DFT results

Formula  Space group  System  Functional  Remark  Result
HfZrV4  F-43m  neutral Hf vacancy, 24-site supercell  r²SCAN+SOC  -  density of states within about 0.4 eV of the Fermi energy 1.357 states/eV per atom
Sc4Te4Se  C2/m  P on the Te site (5-fold site), 1 of 12 replaced  DFT (LDA)  -  density of states within about 0.4 eV of the Fermi energy 0.449 states/eV per atom
La2Ir2ZnPd  C2/m  -  DFT-r2SCAN  -  calculated density 11.98 g/cm^3; average nearest-neighbor distance 2.735 Å; average bond length from Pd to its 6 closest atoms 2.763 Å; average bond length from Zn to its 6 closest atoms 2.627 Å
RuPtNi2Al4  P4/mmm  Cu substituting for Ni (site 1 of 2), 1 in 8  DFT (LDA)  doubtful: it includes the strain energy of another functional's geometry  substitutional energy 0.90 eV